DFT results

Q: What does HSE06 hybrid DFT give for the (11-20) surface of InNi2La in #194 (11.0 Å film) (remark: doubtful: it includes the strain energy of another functional's geometry)?
A: The surface energy is 1.2 J/m^2.

Q: What does MACE-MPA-0 (machine-learned potential) give for the (001) surface of RbO4I in I41/a (12.9 Å film)?
A: The surface energy is 0.1 J/m^2.

Task: estimate the r2SCAN meta-GGA result for the (010) surface of MgSiPAs in Cc (4.1 Å film).
Answer: surface energy 0.7 J/m^2

Q: What does HSE06 hybrid DFT give for the (010) surface of Rh3Ir7 in #12 (7.6 Å film) (remark: doubtful: it includes the strain energy of another functional's geometry)?
A: The surface energy is 3.3 J/m^2.

Task: estimate the MACE-MPA-0 (machine-learned potential) result for the (010) surface of VSc2C2 in #15 (9.7 Å film).
Answer: surface energy 1.7 J/m^2

Task: estimate the PET-OMat-S (machine-learned potential) result for the (110) surface of NiNb in #123 (3.8 Å film).
Answer: surface energy 2.0 J/m^2

Q: What does HSE06 hybrid DFT give for the (110) surface of Zr5VRu4 in P4/mmm (4.6 Å film) (remark: not the ground state; doubtful: it includes the strain energy of another functional's geometry)?
A: The surface energy is 2.1 J/m^2.

Q: What does HSE06 hybrid DFT give for the (100) surface of Ni3Fe2Mn in #129 (3.5 Å film) (remark: doubtful: it includes the strain energy of another functional's geometry)?
A: The surface energy is 1.6 J/m^2.

Task: estimate the BEEF-vdW result for the (010) surface of α-rubidium telluride in #62 (11.0 Å film) (remark: doubtful: it includes the strain energy of another functional's geometry).
Answer: surface energy 0.3 J/m^2

Q: What does DFT-LDA give for the (100) surface of Pd3Zr in #139 (4.0 Å film) (remark: doubtful: it includes the strain energy of another functional's geometry)?
A: The surface energy is 2.3 J/m^2.

Q: What does HSE12 give for the (110) surface of CaSr2 in #139 (11.6 Å film) (remark: doubtful: it includes the strain energy of another functional's geometry)?
A: The surface energy is 0.4 J/m^2.

Task: estimate the DFT (PBEsol) result for the (010) surface of AlAu2 in #36 (8.9 Å film).
Answer: surface energy 1.3 J/m^2

Q: What does HSE06 hybrid DFT give for the (010) surface of La6PAs5 in C2/m (12.9 Å film) (remark: doubtful: it includes the strain energy of another functional's geometry)?
A: The surface energy is 1.2 J/m^2.

Q: What does r2SCAN+SOC give for the (100) surface of Cs2GeF2Cl4 in #139 (7.0 Å film) (remark: doubtful: it includes the strain energy of another functional's geometry)?
A: The surface energy is 0.1 J/m^2.

Q: What does MACE-MPA-0 (machine-learned potential) give for the (010) surface of Sn6AsTe3S2 in #12 (6.4 Å film)?
A: The surface energy is 0.3 J/m^2.

Task: estimate the PET-MAD-S 1.6 (machine-learned potential) result for the (010) surface of PbCd2ZnSe4 in Cm (10.6 Å film).
Answer: surface energy 0.2 J/m^2

Task: estimate the DFT-LDA result for the (001) surface of Au2PdMg8 in #71 (12.5 Å film) (remark: doubtful: it includes the strain energy of another functional's geometry).
Answer: surface energy 1.2 J/m^2

Q: What does DFT (PBEsol) give for the (11-20) surface of TlAcSe2 in #166 (13.5 Å film)?
A: The surface energy is 0.6 J/m^2.

Task: estimate the DFT (PBEsol) result for the (10-10) surface of RhIr2Mg6 in #164 (7.8 Å film).
Answer: surface energy 1.6 J/m^2

Q: What does DFT-LDA give for the (010) surface of Cd2OS in #8 (5.8 Å film) (remark: doubtful: it includes the strain energy of another functional's geometry)?
A: The surface energy is 0.7 J/m^2.

Q: What does r2SCAN+D3(BJ)-ATM give for the (100) surface of indium phosphide in #136 (10.8 Å film)?
A: The surface energy is 0.6 J/m^2.
Measurements on InP (F-43m) find a surface energy of 0.86 J/m² (single crystal, (110) face, indentation bend fracture).

Task: estimate the r2SCAN meta-GGA result for the (100) surface of silver selenide in #62 (10.5 Å film) (remark: doubtful: the cells may differ in a second way, such as a distortion that only some of them made, so their differences needn't come from the stated change).
Answer: surface energy 0.3 J/m^2

Q: What does AM05 give for the (100) surface of SnCd3Se4 in #121 (12.5 Å film) (remark: doubtful: it includes the strain energy of another functional's geometry)?
A: The surface energy is 0.6 J/m^2.

Task: estimate the HSE06 hybrid DFT result for the (010) surface of AlGaB2P4 in #8 (7.0 Å film) (remark: doubtful: it includes the strain energy of another functional's geometry).
Answer: surface energy 1.0 J/m^2